crystal & symmetry & system & method & remark & surface energy σ [J/m²] \\
\hline
SnS & No. 62 & (0 1 0) face, 8.0 Å thick & PBEsol & - & 0.43 \\
PbSb2O6 & P-31m & (11-20) surface, 8.1 Å film & CHGNet 0.3.0 (machine-learned potential) & - & 0.76 \\
MgCd₂HgSe₄ & No. 8 & (0 1 0) face, 8.6 Å thick & PBEsol & - & 0.33 \\
IrPtSi₂ & No. 11 & (0 0 1) face, 18.1 Å thick & r²SCAN+SOC & doubtful: it includes the strain energy of another functional's geometry & 2.08 \\
rhombohedral In₂O₃ & - & (0001) face, 12.3 Å thick & PBE+D3(BJ) & doubtful: it includes the strain energy of another functional's geometry & 1.39 \\
half-Heusler MgCuBi & F-43m & (110) surface, 11.2 Å film & PET-MAD-S 1.6 (machine-learned potential) & - & 0.72 \\
thortveitite-type In₂Si₂O₇ & - & (1 1 0) face, 10.5 Å thick & SevenNet-l3i5 (machine-learned potential) & - & 0.78 \\
hexagonal MoP & - & (112̄0) face, 9.6 Å thick & PET-OMAD-S (machine-learned potential) & - & 2.55 \\
Ti2Ni2GeSi & Pmn21 & (100) surface, 5.5 Å film & SevenNet-l3i5 (machine-learned potential) & - & 1.92 \\
In₂Al₃P₅ & No. 44 & (1 0 0) face, 6.0 Å thick & PBE & doubtful: it includes the strain energy of another functional's geometry & 0.81 \\
orthorhombic PtSi & Pnma & (010) surface, 9.0 Å film & optB88-vdW & doubtful: it includes the strain energy of another functional's geometry & 1.62 \\
RuO₂ & No. 136 & (0 0 1) face, 6.2 Å thick & r2SCAN & doubtful: it includes the strain energy of another functional's geometry & 1.98 \\
baddeleyite-type HfO₂ & - & (0 0 1) face, 5.2 Å thick & LDA & doubtful: it includes the strain energy of another functional's geometry & 1.72 \\
CoNiGeSi & No. 99 & (1 1 0) face, 8.9 Å thick & PBE & doubtful: it includes the strain energy of another functional's geometry & 0.89 \\
BiSbSTe₂ & No. 12 & (0 1 0) face, 4.2 Å thick & LDA & doubtful: it includes the strain energy of another functional's geometry & 0.26 \\
MgHg₃ZnTe₅ & No. 44 & (1 0 0) face, 6.8 Å thick & r2SCAN & doubtful: it includes the strain energy of another functional's geometry & 0.24 \\